| crystal | symmetry | case | functional | remark | result |
|---|---|---|---|---|---|
| VNi | No. 123 | (110) face, 5.3 Å slab | DFT-LDA | - | density of states within about 0.2 eV of the Fermi energy 1.121 states/eV per atom |
| Rh3Pt7 | No. 12 | (100) face, 6.9 Å slab | HSE06 hybrid DFT | doubtful | density of states within about 0.2 eV of the Fermi energy 0.834 states/eV per atom |
| Au6Ag5Sn | - | (010) film, about 9 Å thick ({11-20} on the underlying hexagonal axes), with Cu for the outermost Ag | HSE12 | - | density of states within about 0.2 eV of the Fermi energy 0.213 states/eV per atom |
| Ti2Ni | - | (101) thin film, film thickness ~14 Å, {310}-oriented with respect to the parent cubic axes, Sc in place of the outermost Ti | DFT (PBEsol) | - | density of states within about 0.2 eV of the Fermi energy 0.931 states/eV per atom |
| Ag8Al | No. 139 | (100) face, 17.1 Å slab | DFT (PBEsol) | doubtful | density of states within about 0.2 eV of the Fermi energy 0.266 states/eV per atom |
| TiTa2Nb2 | No. 12 | (100) face, 6.7 Å slab | r2SCAN+SOC | - | density of states within about 0.2 eV of the Fermi energy 1.275 states/eV per atom |
| Y6RuGa2 | No. 189 | (10-10) face, 6.7 Å slab | DFT (PBEsol) | - | density of states within about 0.2 eV of the Fermi energy 1.334 states/eV per atom |
| RhIn4 | P4/mmm | (001) surface, 17.9 Å film | HSE06 hybrid DFT | - | density of states within about 0.2 eV of the Fermi energy 0.396 states/eV per atom |
| Mn2ZnC | - | (11-20) thin film, ca. 8 Å thick, in the ordered crystal's own setting, outermost Mn sites occupied by Cr | r2SCAN meta-GGA | - | density of states within about 0.2 eV of the Fermi energy 0.453 states/eV per atom; spin polarization around the Fermi energy -0.36 %; highest spin magnetic moment among all atomic sites 2.531 Bohr magnetons |
| Ti4C2GeSn | No. 187 | - | DFT (PBEsol) | - | density of states within about 0.2 eV of the Fermi energy 0.415 states/eV per atom; Voigt–Reuss–Hill shear modulus 111.8 GPa; Hill-averaged Young's modulus 271.6 GPa; C11 301.2 GPa; C12 81.50 GPa; C13 90.29 GPa |
| Ta3Au2 | I4/mmm | (001) surface, 15.2 Å film | HSE06 hybrid DFT | - | density of states within about 0.2 eV of the Fermi energy 0.607 states/eV per atom |
| CsNaCd2Sb2 | No. 164 | (11-20) face, 7.3 Å slab | DFT (PBEsol) | - | density of states within about 0.2 eV of the Fermi energy 0.063 states/eV per atom |
| MoP2 | Cmc21 | (100) surface, 4.7 Å film | r2SCAN+rVV10 | - | density of states within about 0.2 eV of the Fermi energy 0.594 states/eV per atom |
| ScHfP2 | No. 166 | (10-10) face, 5.3 Å slab | optB88-vdW | - | density of states within about 0.2 eV of the Fermi energy 0.758 states/eV per atom |
| BaMgAuAg | No. 160 | (11-20) face, 9.5 Å slab | DFT (PBEsol) | - | density of states within about 0.2 eV of the Fermi energy 0.540 states/eV per atom |
| Ti5Te | Cmmm | (100) surface, 6.0 Å film | DFT-LDA | - | density of states within about 0.2 eV of the Fermi energy 1.461 states/eV per atom |